DFT results

PBEsol on HSE06 geometries gives a substitutional Ca impurity at the Ga site adjacent to a substitutional Mn impurity at the Ga site (Ca_Ga–Mn_Ga) in wurtzite gallium(III) nitride (charge 0, spin 3/2, about Cs symmetry, nucleus: Ga with 4 N at 1.92 to 1.97 Å, 3.23 Å from the atom with the most spin, mean of 2 alike) (remark: the sign means little, as η is near 1) a quadrupole coupling eQVzz/h of ⁶⁹Ga of 15.8 MHz.